With PBE+D3(BJ), we obtain for the (110) face of Rb4HCl3 [P4/mmm] (12.9 Å film) an ionization potential of 3.96 eV.
With r2SCAN, we obtain for the (11-20) face of AlGaInAs3 [P3m1] (4.1 Å film) an ionization potential of 5.61 eV.
With WC, we obtain for the (11-20) face of Hg2SeTe [P3m1] (9.1 Å film) an ionization potential of 5.25 eV.
Calculations on a sheet of MoTe2 with r2SCAN yield an ionization potential of 5.05 eV.